Calculated properties

[RPBE] rhombohedral LiMgNiZn3 [R3m], (10-11) slab: RPBE E_ads(H2, molecular) = -0.06 eV
[RPBE] orthorhombic NbTcO4 [Pbcn], (130) slab: RPBE E_ads(H2, molecular) = -0.22 eV
[RPBE] cubic Cu3TiTe4 [P-43m], (100) slab: RPBE E_ads(H2, molecular) = -0.25 eV